- a-Si3N4 with 4.3 NH2/nm² and 4.3 NH/nm², tetrakis(tert-butoxo)hafnium adsorbed on a full inhibitor layer of acetylacetone (enol) (bound by Hacac + NH2* → C5H7O2* + NH3; 3.4 per nm²), A = 1.16 nm² per cell: rev-vdW-DF2//r2SCAN+rVV10 (remark: not checked against measurements; crowded by its periodic images; one patch of a glass that a learned potential made; the slab has a lower form) energy change on adsorption of the intact molecule (negative if bound) -0.89 eV
- amorphous SiO2 with 4.1 OH/nm², tricarbonyl(trimethylenemethane)ruthenium adsorbed on a full inhibitor layer of pivalic acid (bound by tBuCOOH + OH* → C5H9O2* + H2O; 2.8 per nm²), less one molecule per cell,, A = 1.45 nm² per cell: HSE06-D3(BJ)//r2SCAN+rVV10 (remark: not checked against measurements; one patch of a glass that a learned potential made; the slab has a lower form) energy change on adsorption of the intact molecule (negative if bound) -0.75 eV